Calculated properties

Compound  System  Functional  Remark  Result
thermal ALD of NiSi on Ni/Si-terminated NiSi(111) from Ni(dmap)2, then SiHCl3, then H2  doses: 10 Pa for 2 s then 100 Pa for 10 s then 100 Pa for 10 s, with 5 s purges, dmap: 1-dimethylamino-2-propoxide  a mean-field microkinetic model on RPBE//rev-vdW-DF2 (worse than guessing on published processes)  this model missed its lab check; the precursor already loosens a ligand as it lands; the model has no sink for the precursor's carbon, so any that stays limits growth; saturation is unsure, as dense layers rebuild the surface; no growth of NiSi, with solid SiO2 favoured; that may be false, as this functional puts deposition too far uphill; not yet steady  net Ni GPC at 300 °C 0.088 atoms/nm²; net Si GPC at 300 °C 0.026 atoms/nm²
thermal ALD of NiSi2 on Si-terminated NiSi2(111) from NiCl2, then SiH3Cl  doses: 10 Pa for 2 s then 100 Pa for 10 s, with 5 s purges  a mean-field microkinetic model on rev-vdW-DF2 (worse than guessing on published processes)  this model missed its lab check; growth from the precursor alone may be false; some by-products' volatility is assumed; saturation is unsure, as dense layers rebuild the surface; self-limited growth, off the film's composition; the amount may depend on the film's assumed reach; growth may be false, as a reactant would probably just condense  net Ni GPC at 200 °C 6.9 atoms/nm²; net Si GPC at 200 °C 5.7 atoms/nm²
thermal ALD of Ni2Si on Ni-terminated δ-Ni2Si(100) (axes b < a < c) from Ni(tmeda)Cl2, then SiH3N(CH3)2  doses: 10 Pa for 2 s then 100 Pa for 10 s, with 5 s purges, tmeda: tetramethylethylenediamine  a mean-field microkinetic model on rev-vdW-DF2 (worse than guessing on published processes)  this model missed its lab check; growth from the precursor alone may be false; the model has no sink for the precursor's carbon, so any that stays limits growth; some by-products' volatility is assumed; saturation is unsure, as dense layers rebuild the surface; unlimited, CVD-like growth from an endless supply of gas, off the film's composition, with solid C favoured; the amount may depend on the film's assumed reach  net Ni GPC at 400 °C 45 atoms/nm²; net Si GPC at 400 °C 90 atoms/nm²